Calculated properties

* K3CrO6H6 [#167]: r2SCAN+U first-order pressure coefficient of the electronic gap 103 meV/GPa, theoretical change in band gap per unit volumetric strain -3.28 eV, theoretical volume deformation potential of the minimum direct band gap -3.49 eV, normalized volume derivative of the magnetic moment, (V/M)(dM/dV) 0.04, bulk modulus B 31.8 GPa
* RbLuNiS3 [P21/m]: r2SCAN+rVV10 Curie–Weiss θ 39 K
* PrNiC2 [Amm2]: DFT-r2SCAN single-crystal elastic constant C11 206 GPa, single-crystal elastic constant C12 77.2 GPa, single-crystal elastic constant C13 83.9 GPa, single-crystal elastic constant C22 330 GPa, single-crystal elastic constant C23 124 GPa, single-crystal elastic constant C33 280 GPa
* HfYSr2O6 [#14]: DFT-r2SCAN avg. Bader vol. (Sr) 16.8 Å^3, avg. Bader vol. (Y) 12.1 Å^3, avg. Bader vol. (Hf) 9.9 Å^3, avg. Bader vol. (O) 15.2 Å^3
* Sc2Cu2Sr3O5S2 [#139]: DFT-r2SCAN elastic shear modulus 49.7 GPa, Young's modulus of elasticity 128 GPa, Poisson coefficient 0.29, theoretical density 4.83 g/cc, bulk modulus B 95.6 GPa, elastic anisotropy (universal index) 0.41
* SrNi5As3 [Cmcm]: DFT-r2SCAN Fermi-level DOS projected onto Sr 4d orbitals (per eV per Sr atom) 0.26, Fermi-level DOS projected onto Ni 3d orbitals (per eV per Ni atom) 0.60, Fermi-level DOS projected onto As 4s orbitals (per eV per As atom) 0.028, Fermi-level DOS projected onto As 4p orbitals (per eV per As atom) 0.34
* NiCo2Mn3P6O24 [#1]: r2SCAN+U K0 129 GPa
* SnMgHo [#139]: DFT-r2SCAN ρλ along the worst axis 55.3 ×10⁻¹⁶ Ω m²
* Pt2PdCaSi2 [#164]: DFT-r2SCAN closest Pt–Si contact distance 2.40 Å, closest Pd–Si contact distance 2.72 Å, closest Ca–Pt contact distance 3.21 Å
* Bi3InRh4Sr2 [#115]: DFT-r2SCAN formation energy -0.50 eV atom⁻¹
* Au5In2Ga [P1]: DFT-r2SCAN real permittivity ε′ at 633 nm -22, imaginary part of the dielectric function at 633 nm 22
* Zn9Pd4Y11 [#65]: DFT-r2SCAN Fermi-level DOS projected onto Y 4d orbitals (per eV per Y atom) 1.00, Fermi-level DOS projected onto Pd 4d orbitals (per eV per Pd atom) 0.11, Fermi-level DOS projected onto Zn 3d orbitals (per eV per Zn atom) 0.013